Simulation summary

| crystal | symmetry | method | modulus of rigidity (G) [GPa] | Young's modulus E [GPa] |
|---|---|---|---|---|
| antiperovskite Ca3BiN | - | r²SCAN | 52 | 120 |
| V3SbO10 | Pc, No. 7 | r2SCAN+rVV10 | 41 | 100 |
| CaTaS3 | Pnma, No. 62 | r²SCAN | 41 | 103 |
| Cd2AuGaTe4 | I-42m | r2SCAN+rVV10 | 16 | 44 |